Crystal	Space group	expt.	Functional	Result
CsRbSnCl6	F-43m	-	optB88-vdW	polycrystalline shear modulus in the Voigt-Reuss-Hill approximation 8.36 GPa; Hill Young's modulus EH 21.55 GPa; C11 24.41 GPa; C12 13.38 GPa; C44 11.04 GPa
KBiHf2O6	Amm2, No. 38	-	MACE-MPA-0+D3(BJ) (machine-learned potential)	polycrystalline shear modulus in the Voigt-Reuss-Hill approximation 73.46 GPa; Hill Young's modulus EH 187.5 GPa; ν (Hill average) 0.276; longitudinal wave velocity of the polycrystalline aggregate 5.390 km s⁻¹; polycrystalline shear wave velocity 2.998 km s⁻¹; Debye temperature from elastic constants 410.1 K
AlScO3	Pm-3m, No. 221	AlScO3 (perovskite, Pnma): shear modulus = 140 GPa (isotropic aggregate)	MACE-MPA-0 (machine-learned potential)	polycrystalline shear modulus in the Voigt-Reuss-Hill approximation 124.8 GPa; Hill Young's modulus EH 313.9 GPa; C11 421.0 GPa; C12 114.1 GPa; C44 108.6 GPa; ν (Hill average) 0.258
MgZnSnSe4	Aem2, No. 39	-	PET-OMAD-S+D3(BJ) (machine-learned potential)	polycrystalline shear modulus in the Voigt-Reuss-Hill approximation 15.94 GPa; Hill Young's modulus EH 41.34 GPa; max. Γ phonon freq. (computed cell) 311.4 cm⁻¹; energy relative to the I-4 ordering -0.888 meV atom⁻¹; ν (Hill average) 0.297; longitudinal wave velocity of the polycrystalline aggregate 3.315 km s⁻¹
Li7VO6	R3, No. 146	-	PET-OMat-S (machine-learned potential)	polycrystalline shear modulus in the Voigt-Reuss-Hill approximation 54.60 GPa; Hill Young's modulus EH 137.2 GPa; C11 160.4 GPa; C12 63.77 GPa; C13 58.91 GPa; C33 162.2 GPa
CsCl-type CsAu	Pm-3m	-	r2SCAN	polycrystalline shear modulus in the Voigt-Reuss-Hill approximation 8.03 GPa; Hill Young's modulus EH 20.23 GPa; C11 22.33 GPa; C12 9.87 GPa; C44 9.51 GPa
La2PN	P4/mmm	-	PET-OMat-S (machine-learned potential)	polycrystalline shear modulus in the Voigt-Reuss-Hill approximation 50.71 GPa; Hill Young's modulus EH 128.9 GPa; C11 157.0 GPa; C12 72.72 GPa; C13 48.49 GPa; C33 190.1 GPa
CoNi2Cu4	Imm2, No. 44	-	MACE-MPA-0 (machine-learned potential)	polycrystalline shear modulus in the Voigt-Reuss-Hill approximation 65.85 GPa; Hill Young's modulus EH 172.9 GPa; ν (Hill average) 0.313; longitudinal wave velocity of the polycrystalline aggregate 5.217 km s⁻¹; polycrystalline shear wave velocity 2.723 km s⁻¹; Debye temperature from elastic constants 401.9 K
MnFe2Co	Pmmm, No. 47	-	MEAM (force field)	polycrystalline shear modulus in the Voigt-Reuss-Hill approximation 49.27 GPa; Hill Young's modulus EH 135.8 GPa
CoPtNi6	P4/mmm, No. 123	-	EAM (force field)	polycrystalline shear modulus in the Voigt-Reuss-Hill approximation 74.81 GPa; Hill Young's modulus EH 198.9 GPa; C11 252.8 GPa; C12 167.8 GPa; C13 166.9 GPa; C33 242.3 GPa
Ti2Al3C4	P63/mmc, No. 194	-	PET-MAD-S 1.6 (machine-learned potential)	polycrystalline shear modulus in the Voigt-Reuss-Hill approximation 144.9 GPa; Hill Young's modulus EH 340.4 GPa; C11 388.1 GPa; C12 122.1 GPa; C13 66.37 GPa; C33 305.4 GPa
KCdCl3	Pm-3m, No. 221	-	PET-OMAD-S (machine-learned potential)	polycrystalline shear modulus in the Voigt-Reuss-Hill approximation 13.58 GPa; Hill Young's modulus EH 35.97 GPa; C11 63.91 GPa; C12 19.17 GPa; C44 9.61 GPa; ν (Hill average) 0.324